cerium cobalt boride (CeCo3B2) (P6/mmm, No. 191), +1% equibiaxial strain in (0001) | LAK | mean density of states in a window of roughly ±0.2 eV centred on EF 0.489 states/eV per atom
Mg-La-Pt-Zn compound Mg3La3Pt2Zn (P-62m, No. 189) | vdW-DF2 | mean density of states in a window of roughly ±0.2 eV centred on EF 0.659 states/eV per atom
vanadium chromium ruthenium nitride (V2CrRuN4) (P3m1, No. 156), -2.4% [1-100] uniaxial strain | r2SCAN-L | mean density of states in a window of roughly ±0.2 eV centred on EF 0.619 states/eV per atom
Zn2Cr4CS (P-3m1, No. 164) | DFT-PBEsol (remark: not the ground state) | mean density of states in a window of roughly ±0.2 eV centred on EF 0.879 states/eV per atom | spin polarization ratio near the Fermi energy 16.40 % | G_VRH 103.6 GPa | VRH Young's modulus 258.5 GPa | single-crystal elastic constant C11 290.1 GPa | single-crystal elastic constant C12 61.55 GPa